First-principles data

r2SCAN meta-GGA run on Ni4AuAl3 [P4/mmm], (001) surface, no spin finished: surface formation energy = 1.9 J/m^2
r2SCAN meta-GGA run on ThGe2 [Cmmm], (110) surface finished: surface formation energy = 1.0 J/m^2
r2SCAN meta-GGA run on Al₂Pd₂La(113) [P4/nmm] finished: surface formation energy = 1.3 J/m^2
r2SCAN meta-GGA run on Al₃Y₂Si(202̄5) [R3̄m] finished: surface formation energy = 1.3 J/m^2
r2SCAN meta-GGA run on IrTaTi₄(203) [P4/mmm] finished: surface formation energy = 2.3 J/m^2
r²SCAN+rVV10 run on SiC₆As₂H₁₈Cl₄(100) [P2₁/c] finished: surface formation energy = 0.1 J/m^2
r2SCAN meta-GGA run on CuAu4 [R-3m], (0001) surface finished: surface formation energy = 0.8 J/m^2 [observed: Cu0.2Au0.8 (alloy): mean surface energy = 1.14 J/m² (1123 K)]
GGA-PBEsol run on AlHf₂(321) [I4/mcm] finished: surface formation energy = 2.1 J/m^2
r2SCAN meta-GGA run on Nd₅Se₄(101̄4) [R3̄m] (remark: perhaps lowered by a distortion) finished: surface formation energy = 0.7 J/m^2
r2SCAN meta-GGA run on HoNiAl [P-62m], (10-10) surface, no spin finished: surface formation energy = 1.6 J/m^2
r²SCAN+rVV10 run on La₅Sb₄Te(103) [Immm] finished: surface formation energy = 0.9 J/m^2
GGA-PBEsol run on Th₅AsS₄(103) [Immm] finished: surface formation energy = 1.2 J/m^2